Computed values

Formula & Space group & Case & Functional & Remark & Result \\
\hline
InP & F-43m & perfect dislocation of pure screw character, Burgers vector 1/2⟨110⟩, line along ⟨110⟩, core structure: shuffle set, in the middle of a six-membered ring, dipole array with cores 20 Å apart & HSE06 on r2SCAN geometries & not checked against measurements & total dislocation energy per unit length, core plus elastic 0.706 eV/Å \\
InAs & F-43m & perfect dislocation of 60° character, Burgers vector 1/2⟨110⟩, line along ⟨110⟩, glide plane (111), core structure: glide set, with a 5/7 ring and a single period, dipole array with cores 21 Å apart & LAK on r2SCAN geometries & not checked against measurements; the cell has little or no gap, so it may not be converged & total dislocation energy per unit length, core plus elastic, averaged over the As and In cores 0.768 eV/Å \\